- OH-terminated α-cristobalite SiO₂(101) (4.9 single silanols/nm²), etch step (*O)3Si(OH) + H2O(g) + H2O(g) → (*O)2Si(OH)2 + *OH + H2O(g) (H2O breaking the Si-O back bond, with a second H2O as the proton's relay), 1.63 nm² supercell: r²SCAN+rVV10 Bader charge of the reacting Si at the TS 3.35 e